At the PBEsol+SOC level, Hf2Zr2C3 (space group C2/m) shows an electron-phonon resistivity at 300 K of 22 μΩ-cm.
According to r²SCAN, Cu2MgSiS4 (space group I-42m) (remark: signs depend on the cell's orientation) has an EO coefficient r41 of 0.58 pm/V and an EO coefficient r63 of 0.05 pm/V.
At the r²SCAN level, BaLa2(Te3O8)(TeO3)2 (space group C2/c) shows an average vibrational frequency of the barium atoms of 89 cm^-1, an average vibrational frequency of the lanthanum atoms of 131 cm^-1, an average vibrational frequency of the tellurium atoms of 180 cm^-1 and an average vibrational frequency of the oxygen atoms of 394 cm^-1.
According to r²SCAN, Sr4PtZr3O12 (space group P-1) (remark: without LO-TO splitting) has a maximum zone-center phonon frequency (no LO-TO splitting) of 805 cm^-1.
At the r²SCAN+SOC level, Cu2Al2Te3S (space group C2) shows a thermoelectric power of the undoped crystal at 900 K of -373 uV/K.
According to r²SCAN, ZnInF4 (space group P1) (remark: without LO-TO splitting) has a maximum zone-center phonon frequency (no LO-TO splitting) of 501 cm^-1.
At the r²SCAN level, CaBiF5 (space group P21/c) (remark: has imaginary modes; without LO-TO splitting) shows a maximum zone-center phonon frequency (no LO-TO splitting) of 479 cm^-1.
According to r²SCAN, α-Al4SiC4 has a powder d_eff of 4.37 pm/V, a maximum SHG coefficient d for parallel pump and harmonic polarizations of 10.0 pm/V and a Miller's rule coefficient Δ of 0.019 pm/V.
At the r²SCAN+SOC level, holes in MgSeO4 (space group Cmcm) shows a thermoelectric power at 600 K and a carrier density of 1e+18 cm⁻³ of 772 uV/K, a thermoelectric power at 600 K and a carrier density of 1e+19 cm⁻³ of 574 uV/K, a thermoelectric power at 600 K and a carrier density of 1e+20 cm⁻³ of 378 uV/K and a thermoelectric power at 600 K and a carrier density of 1e+21 cm⁻³ of 196 uV/K.
According to r²SCAN, HoCoGe (space group Pnma) has a u_rms(Ge) along a at 298 K of 0.072 Å, a u_rms(Ge) along b at 298 K of 0.067 Å and a Ge c-axis RMS displacement at 298 K of 0.078 Å.
At the r²SCAN+rVV10 level, Ba2YInS5 (space group Cmc21) (at a temperature of 600 K) shows a cutoff frequency for 50% of the phonon heat transport of 41 cm^-1 and a cutoff frequency for 90% of the phonon heat transport of 112 cm^-1.
According to r²SCAN+rVV10 and HSE06, NpCl3 (space group P63/m) has a high-frequency relative permittivity of 3.90, an ionic contribution to the dielectric constant of 5.41, an index of refraction (n) of 1.97, a birefringence δ of 0.053, a normal-incidence reflectance below the band gap of 0.107 and an electronic dipole polarizability of 11.8 Å³ per formula unit.